DFT results

Compound  Space group  Case  Method  Compression modulus [GPa]
ordered BeS0.2Se0.8  R3m  -  SevenNet-l3i5+D3(BJ) (machine-learned potential)  87
CuPt2Sc  I4/mmm  -  HSE06 hybrid DFT  174
HgS6Se2Zn7  P3m1  -  DFT (PBEsol)  71
NiRhSi4  R-3m  -  r2SCAN meta-GGA  171
CaB2C2  Pnnm  -  DFT (PBEsol)  130
K2SnNbO6  Fm-3m  -  DFT (PBEsol)  157
marcasite FeTe2  Pnnm  at 4.5 GPa  DFT (PBEsol)  132
Al7P3As4  R3m  -  DFT (PBEsol)  78
CsPSr  P4/nmm  -  DFT-LDA  24
N2NbV  P-6  -  DFT (PBEsol)  340
AsInO4  I-4  -  SevenNet-0 (machine-learned potential)  11
As3Cu2SbSn2  C2  -  r2SCAN meta-GGA  64